[PBEsol] orthorhombic HfCoSi [Imm2, no. 44], neutral hafnium vacancy, biaxially strained by -0.75% in the (110) plane (ordered-cell indices), supercell of 24 atoms: density of states N(E) averaged over approximately E_F ± 0.4 eV = 0.710 states/eV per atom, cell spin magnetic moment = 0.001 Bohr magnetons, largest local magnetic moment (spin contribution) = 0.001 Bohr magnetons
[rev-vdW-DF2] hexagonal NbWTe4 [P-6m2, no. 187], neutral tellurium vacancy (next to 3 Nb), supercell of 24 atoms: density of states N(E) averaged over approximately E_F ± 0.4 eV = 0.276 states/eV per atom
[SCAN] cubic Hf3TiN4 [Pm-3m, no. 221]: density of states N(E) averaged over approximately E_F ± 0.4 eV = 0.350 states/eV per atom
[PBEsol] WCrSi4 [C2/m], Co substituting for Cr, 1 in 6: density of states N(E) averaged over approximately E_F ± 0.4 eV = 0.213 states/eV per atom
[LAK] Ti4NbN5 [Immm]: density of states N(E) averaged over approximately E_F ± 0.4 eV = 0.434 states/eV per atom
[LDA] hexagonal vanadium disulfide [P63/mmc, no. 194]: density of states N(E) averaged over approximately E_F ± 0.4 eV = 0.611 states/eV per atom, DOS spin polarization near E_F = -10.23 %, largest local magnetic moment (spin contribution) = 0.677 Bohr magnetons
[r²SCAN+rVV10] orthorhombic Hf2TiNbN4 [Pmn21, no. 31], sodium substituting for hafnium (site 2 of 2), 25% Na doping: density of states N(E) averaged over approximately E_F ± 0.4 eV = 0.243 states/eV per atom
[PBEsol] L11 NiCu, neutral copper vacancy, supercell of 32 atoms: density of states N(E) averaged over approximately E_F ± 0.4 eV = 1.256 states/eV per atom
[r2SCAN] Ti3MoSe4Te4 [P3m1], Bi substituting for Te (site 1 of 4), 25% Bi: density of states N(E) averaged over approximately E_F ± 0.4 eV = 0.445 states/eV per atom
[PBEsol] triclinic Ga4PAsSb2 [P1, no. 1], neutral gallium antisite on the antimony site (site 1 of 2), supercell of 32 atoms: density of states N(E) averaged over approximately E_F ± 0.4 eV = 0.153 states/eV per atom
[PBE] fcc gold, gallium at a substitutional site, 3.7% Ga doping (remark: doubtful: the k-mesh, or the interpolation on it, may be too coarse): density of states N(E) averaged over approximately E_F ± 0.4 eV = 0.334 states/eV per atom
[PBEsol] Pd3P [Pnma]: density of states N(E) averaged over approximately E_F ± 0.4 eV = 0.382 states/eV per atom
[LDA] rhombohedral NbMoCN [R3m, no. 160]: density of states N(E) averaged over approximately E_F ± 0.4 eV = 0.424 states/eV per atom
[PBEsol] ZrTiN2 [Cmmm], Sn substituting for Ti (site 2 of 2), 12.5% Sn: density of states N(E) averaged over approximately E_F ± 0.4 eV = 0.386 states/eV per atom
[LDA] hexagonal WVS4 [P-6m2, no. 187], bromine substituting for sulfur (next to 3 V), 1 in every 16 substituted: density of states N(E) averaged over approximately E_F ± 0.4 eV = 0.316 states/eV per atom
[optB88-vdW] hexagonal niobium diselenide [P63/mmc, no. 194] (remark: doubtful): density of states N(E) averaged over approximately E_F ± 0.4 eV = 0.705 states/eV per atom
[BLYP] C15 LaRu2 [Fd-3m, no. 227]: density of states N(E) averaged over approximately E_F ± 0.4 eV = 1.420 states/eV per atom
[PBEsol] NaAg2 [P6/mmm], In substituting for Ag, 1 in 18: density of states N(E) averaged over approximately E_F ± 0.4 eV = 0.269 states/eV per atom
[PBEsol] PtPdGeSi [P21/m], Ga substituting for Ge, 1 in 8: density of states N(E) averaged over approximately E_F ± 0.4 eV = 0.261 states/eV per atom
[PBEsol] rhombohedral SrAg4SbBi [R3m, no. 160], cadmium substituting for silver (next to 9 Ag, 1 Bi, 3 Sb and 1 Sr), 1 in every 16 substituted: density of states N(E) averaged over approximately E_F ± 0.4 eV = 0.206 states/eV per atom
[PW91] hexagonal PdCo5 [P-6m2, no. 187]: density of states N(E) averaged over approximately E_F ± 0.4 eV = 0.995 states/eV per atom, DOS spin polarization near E_F = -61.36 %, largest local magnetic moment (spin contribution) = 1.773 Bohr magnetons
[PBE] PdZnAl6 [Pmmm]: density of states N(E) averaged over approximately E_F ± 0.4 eV = 0.341 states/eV per atom
[rSCAN] rhombohedral AlBSb2 [R3m, no. 160]: density of states N(E) averaged over approximately E_F ± 0.4 eV = 0.046 states/eV per atom
[r²SCAN+D4] In2Bi [P63/mmc], neutral Bi-on-In antisite (14-fold site), 36-atom cell: density of states N(E) averaged over approximately E_F ± 0.4 eV = 0.437 states/eV per atom
[rev-vdW-DF2] rhombohedral TiCrC2 [R-3m, no. 166], molybdenum substituting for chromium, 1 in every 7 substituted: density of states N(E) averaged over approximately E_F ± 0.4 eV = 0.523 states/eV per atom
[PBE+D3(BJ)] trigonal W3TaS7Se [P3m1, no. 156], phosphorus substituting for sulfur (site 5 of 7), 4.76% P doping: density of states N(E) averaged over approximately E_F ± 0.4 eV = 0.206 states/eV per atom
[vdW-DF-cx] tetragonal BaFe2As2 [I4/mmm], P substituting for As, 25% P (remark: doubtful): density of states N(E) averaged over approximately E_F ± 0.4 eV = 0.733 states/eV per atom
[LDA] rock-salt VC [Fm-3m], Ti substituting for V, 1 in 16: density of states N(E) averaged over approximately E_F ± 0.4 eV = 0.558 states/eV per atom
[PBE+D3] CrB-type CaSi [Cmcm], Sb substituting for Si, 12.5% Sb (remark: doubtful: the average over energy may be far from the value at the Fermi level itself, and can even change the other way): density of states N(E) averaged over approximately E_F ± 0.4 eV = 0.439 states/eV per atom
[PBE+D3(BJ)] monoclinic Pt4S3Se4Te [Pm, no. 6]: density of states N(E) averaged over approximately E_F ± 0.4 eV = 0.235 states/eV per atom
[r2SCAN] tetragonal Pd5CdSe [P4/mmm, no. 123]: density of states N(E) averaged over approximately E_F ± 0.4 eV = 0.355 states/eV per atom
[PBE+D3(BJ)] rhombohedral Si2CGe [R3m, no. 160], neutral carbon antisite on the germanium site, supercell of 28 atoms: density of states N(E) averaged over approximately E_F ± 0.4 eV = 0.155 states/eV per atom